First-principles data

YInI<sub>6</sub>, neutral yttrium antisite on the indium site in a sheet, 32-site supercell / GGA-PBEsol / theoretical largest gap near E<sub>F</sub> 1.853 eV / theoretical E<sub>LUMO</sub> − E<sub>HOMO</sub> 1.853 eV
Sc<sub>3</sub>O [No. 167] / HSE06 / average DOS within approximately ±0.4 eV of the Fermi level 0.743 states/eV per atom
CaPt<sub>2</sub>AlSi [No. 129], neutral interstitial carbon atom, 30-site supercell / r2SCAN+SOC / average DOS within approximately ±0.4 eV of the Fermi level 0.373 states/eV per atom
Ga<sub>2</sub>BAs<sub>2</sub>Sb [No. 44] / r2SCAN-L / harmonic mean of the directional hole effective masses 0.139 m_0
D022 TaAl3 [I4/mmm], Pt substituting for Al (site 2 of 2), 1 in 27 / r2SCAN+D3(BJ) / average DOS within approximately ±0.4 eV of the Fermi level 0.258 states/eV per atom
Y<sub>2</sub>ScGaN<sub>4</sub> [No. 12], neutral yttrium interstitial, relative to the pure elements, supercell of 32 atoms / r2SCAN+SOC / ΔE<sub>f</sub> 3.7 eV
Ir<sub>4</sub>Ni [No. 166] / SCAN+rVV10 / average DOS within approximately ±0.2 eV of the Fermi level 1.047 states/eV per atom
La2Fe3 [P-3m1], Mo substituting for Fe (6-fold site), 1 in 18 / r²SCAN (remark: doubtful) / average DOS within approximately ±0.4 eV of the Fermi level 0.980 states/eV per atom / spin polarization near the Fermi level -22.56 % / total spin magnetic moment of the cell 34.2 μB / highest spin magnetic moment among all atomic sites 2.616 μB
alpha-silver gallium oxide, substitutional antimony impurity at the silver site, sublattice concentration 1/7 / r²SCAN / energy of substitution 0.5 eV
LaY<sub>2</sub>AlO<sub>6</sub> [No. 31] / r²SCAN / lattice parameter a 8.921 angstrom / lattice parameter b 5.585 angstrom / c-axis length 5.586 angstrom
La<sub>2</sub>VPt<sub>3</sub>Si<sub>4</sub> [No. 115], neutral silicon antisite on the platinum site (5-fold site), 30-site supercell / r²SCAN / mean radial displacement of the defect's first coordination shell (positive outward) 0.030 angstrom / displacement d<sub>max</sub> of the most displaced host atom 0.113 angstrom
SrMgPd<sub>2</sub>Ga [No. 119], substitutional aluminum impurity at the gallium site, sublattice concentration 1/5 / PET-OMat-S (machine-learned potential) / energy of substitution -0.1 eV
ordered Hg<sub>0.5</sub>Mg<sub>0.5</sub>Se [No. 122] / r²SCAN / isotropic shear modulus μ (Hill approximation) 15.30 GPa / E<sub>Hill</sub> 41.59 GPa / C<sub>11</sub> 60.12 GPa / C<sub>12</sub> 43.44 GPa / C<sub>13</sub> 43.82 GPa / C<sub>33</sub> 62.40 GPa
Sr<sub>2</sub>MoAlO<sub>6</sub> [No. 225] / HSE06 / highest spin magnetic moment among all atomic sites 0.817 μB
In2Al3N5 [C2], (100) surface, 3.6 Å film / r2SCAN+D3(BJ) / conduction band minimum below the vacuum level 4.4 eV
Zr<sub>3</sub>Ta<sub>2</sub>Ge<sub>3</sub> [No. 193], substitutional manganese impurity at the zirconium site, sublattice concentration 1/12 / GGA-PBEsol / average DOS within approximately ±0.4 eV of the Fermi level 0.559 states/eV per atom / spin polarization near the Fermi level -2.94 % / total spin magnetic moment of the cell 4.141 μB / highest spin magnetic moment among all atomic sites 3.485 μB
CaRh2Al2 [P4/mbm], (100) surface, 3.7 Å film / BEEF-vdW / workfunction 4.4 eV
ZnCd<sub>3</sub>STe<sub>3</sub> [No. 160] / HSE06 / D<sub>calc</sub> 5.468 g/cc / mean nearest-neighbour (NN) spacing 2.583 angstrom / lattice parameter a 8.912 angstrom / c-axis length 10.83 angstrom / mean separation ⟨d⟩ between cadmium and its 4 closest neighbors 2.766 angstrom / mean separation ⟨d⟩ between zinc and its 4 closest neighbors 2.607 angstrom
CdHgSSe [Pmn21], (100) surface, 8.5 Å film / HISS / theoretical E<sub>gap</sub> 2.4 eV
Nb<sub>5</sub>Pd<sub>4</sub>As<sub>4</sub>(110) surface [No. 87], 7.4 Å slab / vdW-DF2 / workfunction 4.6 eV
Zr<sub>4</sub>AlAs [No. 124], neutral interstitial nitrogen atom, relative to the pure elements, supercell of 24 atoms / revTPSS (remark: doubtful: it includes the strain energy of another functional's geometry) / ΔE<sub>f</sub> -1.7 eV
TlLi<sub>2</sub>AsSe<sub>4</sub> [I-42m, no. 121] / MS-PBEl / harmonic mean of the directional hole effective masses 0.498 m_0
InAl3P3Sb [R3m], Zn substituting for Al (next to 4 P), 1 in 12 / DD-RSH-CAM / theoretical E<sub>LUMO</sub> − E<sub>HOMO</sub> 0.000 eV
ordered Ba<sub>1.5</sub>Sr<sub>1.5</sub>Mg [No. 71] / optB88-vdW / average DOS within approximately ±0.2 eV of the Fermi level 0.979 states/eV per atom
γ-titanium aluminide [No. 123], substitutional ruthenium impurity at the titanium site, sublattice concentration 1/16 / r²SCAN / energy of substitution 0.1 eV
hexagonal gallium(III) sulfide, substitutional rhodium impurity at the gallium site (site 2 of 2), sublattice concentration 1/12 / GGA-PBEsol / energy of substitution 1.5 eV
ordered Ga<sub>0.2</sub>Al<sub>0.8</sub>N(100) surface [No. 82], 10.4 Å slab / HSE06 / surface energy per unit area 4.3 J/m2
Pd<sub>9</sub>NiIn<sub>2</sub> [No. 123], substitutional iron impurity at the palladium site (site 3 of 4), sublattice concentration 1/18 / r²SCAN (remark: doubtful: it includes the strain energy of another functional's geometry) / energy of substitution 0.7 eV
α-copper indium diselenide, substitutional iridium impurity at the indium site, sublattice concentration 1/8 / r²SCAN / energy of substitution 2.9 eV
wolframite-type InVO4 [P2/c], Zn substituting for In, 1 in 4 / r²SCAN / theoretical largest gap near E<sub>F</sub> 1.819 eV / theoretical E<sub>LUMO</sub> − E<sub>HOMO</sub> 0.000 eV
Hf<sub>2</sub>Nb<sub>2</sub>CN<sub>3</sub> [No. 123], neutral missing carbon atom, 32-site supercell / v2-sregTM / average DOS within approximately ±0.4 eV of the Fermi level 0.397 states/eV per atom
TiPt<sub>4</sub>S<sub>3</sub>Se<sub>7</sub> [No. 156], substitutional iodine impurity at the sulfur site (site 1 of 3), sublattice concentration 1/9 / rVV10 / average DOS within approximately ±0.4 eV of the Fermi level 0.381 states/eV per atom